Within TASK, the (010) surface of Hf6CN5 (space group Cmmm) (20.4 Å film) is found to have a WF of 1.06 eV.

Within r2SCAN-L, a lutetium dopant on a platinum site (LuPt) in A15 Nb$_3$Pt (space group Pm-3n, #223) (sublattice concentration 1/8) (remark: doubtful: it includes the strain energy of another functional's geometry) is found to have a ΔE$_{sub}$ of 2.70 eV.